Calculated properties

crystal; symmetry; theory; crystal density [g/cc]; average nearest-neighbor distance ⟨d_NN⟩ [Å]; a-axis lattice constant [Å]; lattice parameter c [Å]; average distance from the Se site to its 4 nearest neighbors [Å]
CdHg2Zn2Se5; R3m; r²SCAN; 6.499; 2.538; 4.202; 52.08; 2.587